First-principles data

| crystal | system | functional | average distance between the defect O atom and 3 neighboring W atoms [Å] |
|---|---|---|---|
| 2H-tungsten diselenide | oxygen-for-selenium substitution (O_Se), 2H polytype, at the measured lattice, charge 0, C3v symmetry | HSE06 | 2.063 |